Simulation summary

HSE06-D3(BJ) on r²SCAN+rVV10 geometries gives an antiparallel bilayer of CdCl2 on GaSe midway between AbbA BaC and AbbA CbA stacking (anion positions in capital letters, lowest plane first, strained to remove the lattice mismatch) (remark: not checked against measurements) a potential step (top vacuum minus bottom vacuum) of 53.7 mV. optB86b-vdW gives a bilayer of boron phosphide on MoSSe (Se-Mo-S from the bottom) midway between AbA Bc and AbA Ca stacking (anion positions in capital letters, lowest plane first, strained to remove the lattice mismatch) (remark: not checked against measurements) a potential step (top vacuum minus bottom vacuum) of -530.5 mV. HSE06-D3(BJ) on r²SCAN+rVV10 geometries predicts that a bilayer of SnSSe (Se-Sn-S from the bottom) on GaSe midway between AbbA BcA and AbbA CaB stacking (sites lettered from the bottom, anions in capitals, strained to a common lattice) (remark: not checked against measurements) has a potential step (top vacuum minus bottom vacuum) of -339.0 mV. rev-vdW-DF2 predicts that a parallel bilayer of CdI2-type ZnBr2 on GaSe in AbbA AbC stacking (anion positions in capital letters, lowest plane first, strained to remove the lattice mismatch) (remark: not checked against measurements) has a potential step (top vacuum minus bottom vacuum) of 25.8 mV.